The point defect B_{Si} (next to 3 Ge and 1 Si) in SiGe (space group P3m1) (1/12 substitution) was studied in DFT (PBE), where its unit cell dimension a equals 3.909 Å, its unit-cell parameter c equals 9.618 Å, its average distance from the dopant site to its 4 nearest neighbors equals 2.139 Å and its ΔV_atom/V_atom equals -3.564 %.
The point defect Cl_{Te} in a sheet of CuTe (x_Cl = 12.5%) was studied in DFT (PBE) (remark: doubtful), where its work function Φ equals 4.58 eV.